Calculated properties

compound  symmetry  method  remark  formation energy referenced to the I4/mmm phases of SrAu₂Zn₂ and SrNi₂Zn₂ [meV/atom]
SrNiAuZn2  Cmcm  AM05  doubtful  -11.61